Calculated properties

With r²SCAN, we obtain for Co4SiGe3 (space group R3) a bulk modulus B0 of 190 GPa.